Simulation summary

We ran GGA-PBEsol on a sheet of indium monoselenide and found that its ionization potential is 5.63 eV.
We ran GGA-PBEsol on the (11-20) surface plane of ordered ZnS0.5Te0.5 [R3m, rhombohedral] (4.0-Å-thick slab) and found that its ionization potential is 5.73 eV.
When the (100) surface of Al2SeS [Pmn21] (9.4 Å film) is calculated with HSE06@PBE, the ionization potential is 5.62 eV.
We ran GGA-PBE on the (11-20) surface plane of Na2HCl [R-3m, rhombohedral] (7.4-Å-thick slab) and found that its ionization potential is 4.82 eV.